Computed values

r2SCAN+U gives NiCoCrO₄ (space group P4₁22, No. 91) a stiffness matrix element C11 of 307 GPa, a stiffness matrix element C12 of 129 GPa, a stiffness matrix element C13 of 178 GPa, a stiffness matrix element C33 of 265 GPa, a stiffness matrix element C44 of 90.1 GPa and a stiffness matrix element C66 of 19.0 GPa.
r2SCAN gives AuSnNb₂S₄ (space group P-3m1, No. 164) a stiffness matrix element C11 of 152 GPa, a stiffness matrix element C12 of 44.0 GPa, a stiffness matrix element C13 of 41.4 GPa, a stiffness matrix element C33 of 246 GPa, a stiffness matrix element C44 of 15.4 GPa and a stiffness matrix element C14 of 0.1 GPa.